Calculations on CaSn2O5 (C2/c) with SevenNet-l3i5 (machine-learned potential) yield a formation energy per atom of -1.93 eV atom⁻¹.
Calculations on CaSrNF (R3m) with DFT-r2SCAN yield a formation energy per atom of -2.09 eV atom⁻¹.